{"compound": "Y5Sn3", "space_group": "I4/mcm, tetragonal", "system": "(101) surface plane, 8.1 Å thick film", "method": "HSE06 hybrid DFT", "E_vac − EF [eV]": 3.4}
{"compound": "ZrTi2Sn2S10", "system": "Bi substituting for S (next to 3 Ti) in a sheet, 1 in 30", "method": "HSE06 hybrid DFT", "remark": "doubtful", "E_vac − EF [eV]": 5.5}
{"compound": "Nb3PdS6", "space_group": "R-3", "system": "(11-20) surface, 8.7 Å film", "method": "HSE06 hybrid DFT", "E_vac − EF [eV]": 5.3}
{"compound": "CoMoP2", "space_group": "P6_3/mmc, hexagonal", "system": "(10-10) surface plane, 14.2 Å thick film", "method": "HSE12", "E_vac − EF [eV]": 5.1}